| formula | symmetry | system | method | remark | result |
|---|---|---|---|---|---|
| a free-standing (-111) film of 6 cation layers cut from monoclinic (P21/c) ZrO2 | - | bare, doped with 1 Ca for Zr and 1 O vacancy per 44 Å² cell, dopants in the middle layers | one-shot HSE06 on r²SCAN+rVV10 orbitals and geometries | not checked against measurements | doping energy per Ca atom, rock-salt CaO source and m-ZrO₂ sink 1.336 eV per Ca |
| hexagonal Ru | P6₃/mmc, no. 194 | manganese as a solute on the (0001) face, unreconstructed vicinal (011̄9) surface, close-packed A-type step (square microfacet), alternating A and B steps, average terrace width 10.5 Å, one Mn per 8.1 Å of step length, Mn adatom at an fcc hollow site on the terrace | DFT (PBEsol) | - | Mn magnetic moment 3.9 μB |
| isolated Ir adatom on Ni(100) | - | - | RPBE | - | distance to the closest Ni atom at the energetically most favorable site 2.39 Å; height above the topmost atom of the clean surface at the most stable adsorption site 1.61 Å; q_Bader at the most stable adsorption site -0.38 e; unsigned Hirshfeld spin moment of the adatom in its ground-state adsorption site 1.43 μB |
| α-cristobalite SiO₂(101) with a single-silanol density of 4.9 nm⁻² | - | band of the Si-O stretch of OH bonded to Si (mixed with the motion of the slab's own bonds; 2 modes per cell) at the reacting site before the step O-SiH2I* + H2O → O-SiH2(OH)* + HI (earlier: SiH2I2 binds at O-H and loses I as HI), computational cell 1.6 nm² in area | r²SCAN+rVV10 | such values missed their lab check in r2SCAN+rVV10 | harmonic wave number of the lowest-energy mode in the band 940 1/cm; position of the band's highest-lying mode in the harmonic approximation 962 1/cm; harmonic vibrational frequency for an electric field normal to the surface 944 1/cm; IR frequency in the harmonic approximation, with the E-field along the surface 950 1/cm |
| rhombohedral LaAlO₃ | - | Sn_Al, spin magnetic moments of 1 and 0 μB in charge states 0 and -1, respectively | DD-r²SCAN + one-dimensional multiphonon theory with HSE06 coupling | one charge is never the lowest (negative U); from an extrapolated curve; such values missed their lab check badly, and real capture can be far faster | electron capture cross section by direct multiphonon emission at room temperature for the defect in charge state 0 4.7e-15 cm² |
| gas-phase formation of RuH(O)F₃ and SiF(CH₃)₃ from RuOF₄ and SiH(CH₃)₃ via ligand exchange | - | - | PW6B95-D3(BJ)//ωB97X-D3(BJ) | not checked against measurements; a lower saddle may exist | enthalpic barrier at 298 K from infinitely separated reactants along the singlet reaction path 11.4 kJ/mol |
| H₃PO₄ attack on cluster-modeled low-k organosilicate (Si(CH₃)(OH)₂-OSiH₃) in water with Si-O bond rupture | - | no added explicit waters, c(etchant) = 1 mol dm⁻³, adduct-free direct pathway | ωB97M-V/SMD//B3LYP-D4 | this method missed its lab check | gas-phase electronic contribution to the activation free energy at 25 °C -4.5 kJ/mol; continuum solvation contribution to the Gibbs energy of activation at 25 °C 41.3 kJ/mol; ZPE part of the Gibbs barrier (25 °C) 8.8 kJ/mol; thermal enthalpy component of the free energy barrier at 25 °C -2.3 kJ/mol; −TΔS‡ at 25 °C 55.6 kJ/mol |
| bare monoclinic HfO2(001) | - | C atom (bonded to 3 H and Si; one of 3 alike) of intact adsorbed SiHMe3, coverage 0.95 per nm² | r²SCAN+rVV10 | the surface is metastable, as it has a lower form; at best metastable, as a reacted form is lower | bonded C–H distance 1.09 Å; bonded C–Si distance 1.86 Å; z − z(top heavy atom of the adsorbate-free surface) 2.9 Å |
| one Re atom on a substrate-free 1T-ZrS₂ single layer with an isolated S vacancy in the upper atomic plane of S | - | - | r²SCAN+rVV10 | this method missed its lab check | binding strength at the deepest site, measured from the isolated atom (positive if bound) 5.21 eV; transition-state energy relative to the isolated atom, for passage through the sheet -3.05 eV; energy relative to bulk Re at its deepest site 2.75 eV; energy at the through-sheet saddle point with respect to bulk rhenium 4.91 eV; most favourable site energy, adatom on the perfect sheet taken as zero -0.85 eV; energy change from an adatom on the pristine sheet to the transition state for crossing the sheet 1.31 eV |
| oxidative addition Pt(CH₃)₂(CO)₂(g) + CH₃CH₂I(g) → Pt(C₂H₅)(CH₃)₂I(CO)₂(g) | - | - | transition-state theory with Eckart tunneling on r²SCAN-D4//ωB97X-D3(BJ) | the same calculation in ωB97M-V missed its lab check on rates; may be far slower at low pressure; backside and radical paths weren't searched | log10 rate constant (cm3 molecule-1 s-1, 100 °C, high-P limit) -41.0; log10 rate constant (cm3 molecule-1 s-1, 200 °C, high-P limit) -35.5; log10 rate constant (cm3 molecule-1 s-1, 300 °C, high-P limit) -31.9; log10 rate constant (cm3 molecule-1 s-1, 400 °C, high-P limit) -29.4 |
| nitrogen at a Σ7 (321)[1̄11] symmetrical tilt grain boundary in face-centered cubic copper | - | GB solute coverage = 1.05 atoms nm⁻² | DFT (PBEsol) | the same calculation in r2SCAN missed its lab check | segregation energy at the most favorable segregation site, referenced to the lowest-energy bulk Cu site (negative means segregation is favorable) -0.54 eV |
| cubic Y₂O₃ | Ia3̄, no. 206 | Ca_Y–N_O complex, charge +2, C1 symmetry, local vibrational mode: the only one, mainly a stretch of O-N | PBEsol at r²SCAN's lattice | its lab check passed, but had no case like this | harmonic vibrational frequency 1382 1/cm |
| hexagonal La₂O₃, clean (0001) surface | - | etch step Br2(g) → Br and Br, at the surface (Br2 breaking its Br-Br bond), simulation box with 1.20 nm² in-plane area | RPBE//r²SCAN+rVV10 | not checked against measurements | pre-reaction adsorption energy (negative = favorable) -0.30 eV; product energy relative to the separated reactants -0.08 eV |
| a-GaZnO (Ga:Zn = 1:1) | - | Ga atom (bonded to 5 O; to 4 O without the defect; 2.64 Å from the defect) at interstitial H (charge -1; as a hydroxyl; nearest metals Zn at 2.5 Å, Ga at 2.6 Å, Ga at 2.6 Å, Zn at 2.7 Å and Zn at 2.9 Å) | DFT (r2SCAN) | such values missed their lab check; a learned potential made the glass; metals trap two of the electrons | ⁷¹Ga NMR quadrupolar coupling parameter C_Q -9.4 MHz; asymmetry parameter η of the electric field gradient tensor 0.66 |
| the reaction Ta(CH3)3Cl2* → Ta(CH3)2Cl2* + CH3* on Al-terminated Al3Ta(110) precovered with 3.6 CH3CH(CH2)CH3 per nm² | - | 1.4 nm² cell | rev-vdW-DF2 | this method missed its lab check on clean surfaces' barriers; it binds differently on the clean surface; DFT didn't follow the whole path; the clean surface's value is doubtful | ΔE_TS relative to the clean surface (gas-phase reference for both) 0.97 eV |
| AlN(0001) with three F for every four top Al atoms, after adsorption of 4.0 HF per nm² | - | periodic surface cell, 1.00 nm² in area | r²SCAN+rVV10 | a rebuilt layer, which a real surface needn't reach; the polar slab has an unscreened field | vacuum-level shift ΔE_vac from the unmodified surface, with the slab-interior potential as reference 0.55 eV |